* Ca4P2Te in I-42d: r2SCAN+rVV10 field gradient Vzz (Ca) 1.11 ×10²¹ V/m², field gradient's asymmetry (Ca) 0.77, quadrupole coupling size (Ca) 1.09 MHz, highest NQR line (Ca) 0.220 MHz, field gradient Vzz (P) 2.13 ×10²¹ V/m², field gradient's asymmetry (P) 0.97
* CaCo4Sn2Ge4 in I-42m: r²SCAN net magnetic moment 0.00 μB per atom
* La5BiSb4 in Immm: r2SCAN+rVV10 nearest neighbours (La–Sb) 3.26 Å, nearest neighbours (La–Bi) 3.27 Å
* Co2PtSi2 in P4/mbm, #127: r²SCAN plasma frequency 3.52 eV, rms Fermi velocity 3.56 ×10⁵ m/s, resistivity times mean free path 14.9 ×10⁻¹⁶ Ω m², lowest plasma frequency 2.90 eV, highest plasma frequency 4.50 eV, resistivity times mean free path along best axis 8.86 ×10⁻¹⁶ Ω m²
* ZrTiCoIr in F-43m, #216: r²SCAN mean Bader charge (Zr) 1.61 e, mean Bader charge (Ti) 1.43 e, mean Bader charge (Co) -0.66 e, mean Bader charge (Ir) -2.37 e
* Ca2MgAu2Al3 in Cm: r²SCAN field gradient Vzz (Mg) 0.96 ×10²¹ V/m², field gradient's asymmetry (Mg) 0.96, quadrupole coupling size (Mg) 4.64 MHz, highest NQR line (Mg) 1.23 MHz
* NaLi2Ni(CO3)(PO4) in P2_1, #4: r2SCAN+U quadrupole coupling size (Ni) 12.5 MHz, highest NQR line (Ni) 6.33 MHz, field gradient Vzz (C) 2.99 ×10²¹ V/m², field gradient's asymmetry (C) 0.06, field gradient Vzz (P) 0.58 ×10²¹ V/m², field gradient's asymmetry (P) 0.66
* RhPt2Ag in R-3m, #166: r²SCAN mean Bader basin volume (Rh) 13.9 Å³, mean Bader basin volume (Pt) 16.4 Å³, mean Bader basin volume (Ag) 14.7 Å³
* Ba2CuMgFe2F14 in C2/c, #15: r2SCAN+U formation energy -3.19 eV per atom
* LuO(OH) in P21/m: r2SCAN with spin–orbit coupling r2SCAN gap with the coupling 4.34 eV
* La2Au4InSn3 in P-4m2, #115: r²SCAN mean Bader charge (La) 1.61 e, mean Bader charge (Au) -1.10 e, mean Bader charge (In) 0.39 e, mean Bader charge (Sn) 0.26 e
* Mg5PdZn4 in P4/mmm, #123: r²SCAN interband ε2 (0.5 eV) 88, interband ε2 (0.75 eV) 105, interband ε2 (1 eV) 69, interband ε2 (1.25 eV) 42, interband ε2 (1.5 eV) 24, interband ε2 (2 eV) 12
* YMnGa6 in P4/mmm, #123: r²SCAN electrons per atom (filled shells, Y 4d) 2.0, band centre from the Fermi level (filled shells, Y 4d) -2.81 eV, electrons per atom (filled shells, Mn 3d) 5.7, band centre from the Fermi level (filled shells, Mn 3d) -2.84 eV, electrons per atom (filled shells, Ga 4s) 1.0, band centre from the Fermi level (filled shells, Ga 4s) -6.90 eV
* MgHgCl2 in R-3m, #166: r2SCAN+rVV10 nearest neighbours (Mg–Cl) 2.48 Å, nearest neighbours (Hg–Hg) 3.57 Å
* La2MgIr3As4 in P-4m2: r²SCAN interband ε2 (3 eV) 13, interband ε2 (5 eV) 9.1
* ThRuSb2 in P4/nmm: r²SCAN nearest neighbours (Ru–Sb) 2.66 Å, nearest neighbours (Sb–Sb) 3.14 Å, nearest neighbours (Th–Ru) 3.22 Å